Simulation summary

monoclinic Ta2NbZn (space group P2_1/m) was studied in r²SCAN, where its imaginary dielectric function ε2 (interband only) at 3 eV equals 16 and its imaginary dielectric function ε2 (interband only) at 5 eV equals 13.